LAK on r2SCAN geometries predicts that a Ga atom (bonded to 5 O at 1.85 to 2.10 Å) in non-crystalline In-Ga oxide of metal composition In:Ga = 1:5 (defect-free, quenched sample 6) (remark: such values missed their lab check; a learned potential made the glass) has a ⁷¹Ga quadrupole coupling constant (C_Q) of -20.5 MHz.

LAK on r2SCAN geometries predicts that a Ga atom (bonded to 4 O at 1.77 to 1.88 Å) in non-crystalline Ga-Zn oxide of metal composition Ga:Zn = 5:1 (defect-free, quenched sample 7) (remark: such values missed their lab check; a learned potential made the glass) has a ⁷¹Ga quadrupole coupling constant (C_Q) of -21.0 MHz.